DFT results

| Formula | Space group | Functional | net magnetic moment μ [μ_B/atom] |
|---|---|---|---|
| tetragonal lead titanate | P4mm | r2SCAN+rVV10 | 0.00 |